Computed values

Crystal & Symmetry & System & Method & Theoretical electronic band gap [eV] & measured \\
\hline
zinc-blende HgTe & - & -1% axial strain in the [111] direction & r²SCAN+rVV10 & 0.00 & unstrained HgTe (zincblende, F-43m): band gap = 0.0 eV (298 K, zero-gap, direct) \\
Mg3RhGa2 & Immm & - & r2SCAN & 0.00 & - \\
W$_2$VSi$_2$Ge & #65 & same cell size and shape as Ti$_2$VSi$_2$Ge & HSE03 & 0.00 & - \\
Au2BrI & P-421m & - & DSH & 3.09 & - \\